First-principles data

formula & case & functional & remark & result \\
\hline
amorphous InGaZnO4 of low density (5.53 g/cm³) & O atom (neighbours Ga at 1.83 Å (which has 4 O), Ga at 1.87 Å (3 O), Zn at 1.90 Å (4 O); 3.48 Å from the defect) at an O vacancy (charge 0; the missing O was bonded to 3 In and 1 Ga; nearest metals In at 1.5 Å, Ga at 1.8 Å, In at 2.6 Å, In at 2.7 Å and Ga at 3.2 Å), 1 eV broadening, energy scale calibrated to ZnO's measured peak & r2SCAN with half a core hole & such values missed their lab check; a learned potential made the glass; includes a lasting rearrangement of the glass & oxygen K-edge photoabsorption onset (defined by σ reaching 0.25 Mb) 532.48 eV; normalized first moment of the O K-edge XAS spectrum over 528–548 eV 539.46 eV; photon energy hν of the single maximum in the O K-edge photoabsorption cross-section 537.6 eV \\
a-SiO₂ slab with 4.1 surface OH per nm² & inhibitor layer of p-toluidine (bound by toluidine + OH* → C7H8N* + H2O), A = 1.45 nm² per cell & HSE06-D3(BJ)//r2SCAN+rVV10 & r2SCAN+rVV10 missed its lab check on layers' densities and losses; one patch of a glass that a learned potential made; the slab has a lower form; this layer may not form & ΔE per molecule added, θ = 0 → 0.7 nm⁻² -0.11 eV; ΔE per molecule added, θ = 0.7 → 1.4 nm⁻² -0.02 eV; ΔE per molecule added, θ = 1.4 → 2.1 nm⁻² -0.04 eV; ΔE per molecule added, θ = 2.1 → 2.8 nm⁻² 0.12 eV \\